DFT results

With HSE06, we obtain for a phosphorus atom occupying a sulfur lattice site (site 4 of 4) in Pb6S4SeTe (Cm, monoclinic) (substituted fraction x = 1/12) a calculated widest DOS gap near the Fermi level E_F of 1.258 eV and a calculated highest occupied to lowest unoccupied eigenvalue gap of 0.000 eV.
Calculations on a neutral Tl-on-Ta antisite in Fr2TlTaO4 (Imm2) (32-atom cell) with PBEsol yield a calculated widest DOS gap near the Fermi level E_F of 1.844 eV and a calculated highest occupied to lowest unoccupied eigenvalue gap of 0.019 eV.
Calculations on reznitskyite (CaMgVO4F) with HSE06 yield a calculated widest DOS gap near the Fermi level E_F of 5.630 eV and a calculated highest occupied to lowest unoccupied eigenvalue gap of 5.630 eV.
With HSE06, we obtain for a chlorine atom occupying a selenium lattice site in Ba3InSe4Br (Fmmm, orthorhombic) (substituted fraction x = 1/16) a calculated widest DOS gap near the Fermi level E_F of 1.774 eV, a calculated highest occupied to lowest unoccupied eigenvalue gap of 0.978 eV, a M_tot per cell of 1 μ_B and a largest on-site spin moment of 0.241 μ_B.